Simulation summary

Y₂ON (I4₁/amd, #141) by r²SCAN+rVV10 -> modulus of rigidity (G) 118 GPa, modulus of elasticity in tension 287 GPa
LuMg₂ (Cmcm, #63), compare: structure by DFT-PBEsol -> GGA-PBEsol atomic volume 24.08 Å³/atom, energy of formation ΔE_f (GGA-PBEsol) -0.015 eV/atom, largest magnetic moment on any atom in GGA-PBEsol 0.00 μ_B
Zr₄TiZnSb₂ (I4/mcm, #140) by DFT-r2SCAN -> mass density 7.30 g/cm³, energy above the lowest-energy combination of other phases -11 meV per atom, E_coh 4.92 eV/atom, Fermi-level density of states 0.63 per eV per atom
HfNi4Cu (P63mc) by DFT-r2SCAN -> current spin polarization P (majority minus minority) -30 %, min. plasma freq. over all directions 2.09 eV, intraband plasma frequency maximised over crystal directions 2.49 eV, ρλ product 18.0 10⁻¹⁶ Ω m², resistivity–mean free path product along the most favorable axis 17.6 10⁻¹⁶ Ω m², (ρλ)_max (worst axis) 19.0 10⁻¹⁶ Ω m²